Compound  Symmetry  System  Method  Calculated VBM–CBM gap [eV]
InGa2AlO6  Cm  +1.5% biaxial strain in the (010) plane  mBJ  3.7